Simulation summary

interstitial O in amorphous InGaZnO4, at a site where it rests at charge 0 as a peroxide ion, with O bonded to Ga at 1.95 Å, Ga at 2.16 Å, and O bonded to Zn at 1.99 Å, Ga at 2.03 Å; HSE06 (relaxed in HSE06) (remark: a learned potential made the glass; not checked against measurements, and a related check on crystals missed; the RPA puts such levels lower in energy; one site in one model; includes a lasting rearrangement of the glass); transition level (0/2-) below E_c 0.56 eV